Computed values

compound  symmetry  system  functional  remark  electron affinity (EA) [eV]
Al₂PSb  I4̄2d  (110) slab, film thickness 8.2 Å  r2SCAN+D3(BJ)  -  4.19
ScBiSe3  P21/m  (010) surface, 7.9 Å film  WC  -  4.22
Mn₂PbI₆  C2/m  two-dimensional structure, layer count 2  LDA  doubtful: the k-points may have missed a band edge, or a crossing of bands  4.01
RbO₃  P2₁/c  (001) slab, film thickness 7.4 Å  HSE06  -  3.46
In₃P₂As  C2  (100) slab, film thickness 6.3 Å  HSE06  -  4.30
ZrS₂I₂  -  Te substituting for S (site 2 of 2) in a sheet, 1/12 substitution  r2SCAN  -  4.59
FeCaO₂Cl  C2/m  (100) slab, film thickness 9.4 Å  HSE03  not the ground state; doubtful: this k-mesh is coarse for a metal  4.80
SnPb₄SeTe₄  I4mm  (110) slab, film thickness 12.7 Å  PBEsol  -  3.74